Computed values

compound & symmetry & method & remark & result \\
\hline
KPd2O3 & R-3m & DFT (r2SCAN) & - & density of states effective mass for electrons 13 mₑ; effective conduction band density of states (300 K) 1.1e+21 cm⁻³; gap to the next-higher conduction band 0.00 eV; hole effective mass 2.4 mₑ; hole density-of-states effective mass 7.2 mₑ; VB effective density of states at room temperature 4.9e+20 cm⁻³ \\
Ag5In & No. 189 & DFT (r2SCAN) & - & B0 97 GPa \\
CaYPt & Pnma & DFT (r2SCAN) & metallic, and in good metals electrons carry most of the heat & ratio of bulk modulus to shear modulus 3.47; longitudinal sound velocity 3.49 km s⁻¹; transverse wave speed cT 1.59 km s⁻¹; Debye-averaged speed of sound 1.79 km s⁻¹; TD 180 K; theoretical minimum κL 0.42 W/m-K \\
Pd8AuGa2 & No. 71 & DFT (r2SCAN) & - & first-neighbor distance r(Pd–Ga) 2.55 angstrom; nearest-neighbour spacing d(Pd–Pd) 2.70 angstrom; first-neighbor distance r(Pd–Au) 2.74 angstrom \\